{"compound": "CaCN2 (calcium cyanamide)", "space_group": "R-3m", "system": "neutral vacancy on the calcium sublattice (V_Ca), at the Ca-rich extreme", "method": "r²SCAN", "formation energy [eV]": 8.23}